First-principles data

At the r²SCAN level, the HgPdLa(10-10) surface (P-62m, no. 189) (13.4 Å thick film) shows a specific surface energy of 1.11 J/m^2.
At the HSE level, the CuNaC2(110) surface (P4/mmm, no. 123) (15.8 Å thick film) shows a specific surface energy of 0.16 J/m^2.
According to r²SCAN, the Ge4S2SeTe(11-20) surface (R3m, no. 160) (5.9 Å thick film) has a specific surface energy of 0.29 J/m^2.
At the GGA-PBEsol level, the PdRb2Cl3I(110) surface (Amm2, no. 38) (4.1 Å thick film) shows a specific surface energy of 0.13 J/m^2.